Simulation summary

AlHf4N4 in I4/m, at 16 GPa | PBEsol | wavenumber of the lowest-lying optical phonon at the Brillouin zone centre (negative if imaginary) 146.7 cm^-1
BaSrSn in No. 216 | vdW-DF2 | wavenumber of the lowest-lying optical phonon at the Brillouin zone centre (negative if imaginary) 88.12 cm^-1
K2 O4 Rb1 Re1 in I$\bar{4}$, #82, (001)-plane biaxial strain: +1.6% | HSE06 | wavenumber of the lowest-lying optical phonon at the Brillouin zone centre (negative if imaginary) 74.23 cm^-1
wurtzite GaP in No. 186, (10$\bar{1}$0) in-plane biaxial strain of +1.5% | r2SCAN | wavenumber of the lowest-lying optical phonon at the Brillouin zone centre (negative if imaginary) 83.85 cm^-1 | one-third of the trace of the high-frequency dielectric tensor 9.318 | direction-averaged n(0) 3.053 [observed: unstrained GaP (F-43m): electronic permittivity 9.08; unstrained GaP (zincblende, F-43m): refractive index 3.452 (about 540-590 nm where possible)]
rock-salt PbTe in Fm-3m, +1.2% uniaxial strain along [111] | PBEsol | wavenumber of the lowest-lying optical phonon at the Brillouin zone centre (negative if imaginary) 38.88 cm^-1
Ta$_{4}$Re in No. 166 | AM05 | wavenumber of the lowest-lying optical phonon at the Brillouin zone centre (negative if imaginary) 142.7 cm^-1
Cd3Al3Sb3SO2 in Cm | SevenNet-l3i5 (machine-learned potential) | wavenumber of the lowest-lying optical phonon at the Brillouin zone centre (negative if imaginary) 45.28 cm^-1
HfCo$_{2}$In in No. 225 | SevenNet-l3i5 (machine-learned potential) | wavenumber of the lowest-lying optical phonon at the Brillouin zone centre (negative if imaginary) 97.60 cm^-1
Rb$_{2}$NaTlI$_{4}$ in No. 10 | LDA | wavenumber of the lowest-lying optical phonon at the Brillouin zone centre (negative if imaginary) 22.25 cm^-1 | one-third of the trace of the high-frequency dielectric tensor 3.855 | direction-averaged n(0) 1.964
Ba in Cmcm | PET-OMAD-S (machine-learned potential) | wavenumber of the lowest-lying optical phonon at the Brillouin zone centre (negative if imaginary) 36.10 cm^-1
V3Mo3Au2 in R32, on the lattice of V3Mo3Ni2 | r2SCAN | wavenumber of the lowest-lying optical phonon at the Brillouin zone centre (negative if imaginary) 104.0 cm^-1
Ba$_{2}$ZrTiS$_{6}$ in No. 225 | MACE-MPA-0 (machine-learned potential) | wavenumber of the lowest-lying optical phonon at the Brillouin zone centre (negative if imaginary) -88.38 cm^-1
RbNiSbF$_{6}$ in No. 143 | HSE06 | wavenumber of the lowest-lying optical phonon at the Brillouin zone centre (negative if imaginary) 72.85 cm^-1
CO2 in R-3m, at 1.5 GPa | HSE06+D3 | wavenumber of the lowest-lying optical phonon at the Brillouin zone centre (negative if imaginary) 174.0 cm^-1
ScIrRhGa in No. 216 | WC | wavenumber of the lowest-lying optical phonon at the Brillouin zone centre (negative if imaginary) 162.0 cm^-1
Be$_{2}$SSe in No. 115, 2 GPa | r2SCAN | wavenumber of the lowest-lying optical phonon at the Brillouin zone centre (negative if imaginary) 191.9 cm^-1 | mean κ$_{lat}$ (T = 300 K) 86.61 W m-1 K-1 | lattice thermal conductivity κ$_{⊥}$ (normal to c) at 300 K 94.35 W m-1 K-1 | lattice thermal conductivity in the c direction at 300 K 71.14 W m-1 K-1 | orientation-averaged phonon thermal conductivity at 300 K for isotopically pure material 117.2 W m-1 K-1
TiRu$_{7}$ in No. 42 | GFN1-xTB (tight binding) | wavenumber of the lowest-lying optical phonon at the Brillouin zone centre (negative if imaginary) 79.78 cm^-1
RbCsTe in P4/nmm | PBEsol | wavenumber of the lowest-lying optical phonon at the Brillouin zone centre (negative if imaginary) 23.80 cm^-1 | one-third of the trace of the high-frequency dielectric tensor 4.216 | direction-averaged n(0) 2.053
Mn$_{5}$Ir in No. 12 | MACE-MPA-0 (machine-learned potential) (remark: not the ground state) | wavenumber of the lowest-lying optical phonon at the Brillouin zone centre (negative if imaginary) 70.41 cm^-1
Mg$_{2}$CdZnTe$_{4}$ in No. 115, (110) in-plane biaxial strain of +1% | PBEsol | wavenumber of the lowest-lying optical phonon at the Brillouin zone centre (negative if imaginary) 34.27 cm^-1 | one-third of the trace of the high-frequency dielectric tensor 7.174 | direction-averaged n(0) 2.678
AlBNP in No. 25 | r2SCAN | wavenumber of the lowest-lying optical phonon at the Brillouin zone centre (negative if imaginary) 274.2 cm^-1
HgGaBr4 in P-1 | rVV10 | wavenumber of the lowest-lying optical phonon at the Brillouin zone centre (negative if imaginary) 21.59 cm^-1
Rb2KInBr4 in P2/m | MACE-MPA-0 (machine-learned potential) | wavenumber of the lowest-lying optical phonon at the Brillouin zone centre (negative if imaginary) 14.92 cm^-1
Ba2Co3S5 in Cmmm | r2SCAN (remark: not the ground state) | wavenumber of the lowest-lying optical phonon at the Brillouin zone centre (negative if imaginary) -68.69 cm^-1